Calculations on the reaction N-Ta(NH2)2(NMe2)2* + NH3 → N-Ta(NH2)3(NMe2)* + HNMe2 (co-reactant's ligand exchange; following N-H* + Ta(NMe2)5 → N-Ta(NMe2)4* + HNMe2 and then N-Ta(NMe2)4* + NH3 → N-Ta(NH2)(NMe2)3* + HNMe2 and then N-Ta(NH2)(NMe2)3* + NH3 → N-Ta(NH2)2(NMe2)2* + HNMe2; the grafted Ta is bonded to one NH of the surface) on β-Si₃N₄(0001) terminated with 6.0 NH₂ and 6.0 NH groups per nm² (simulation cell of area 1.50 nm²) with transition-state theory on r²SCAN+rVV10 (remark: this method missed its lab check on barriers) yield a lg(k/s⁻¹) for passage over the barrier from the adsorbed state at 300 °C of 5.1 and a lg(k/s⁻¹) for passage over the barrier from the adsorbed state at 400 °C of 6.1.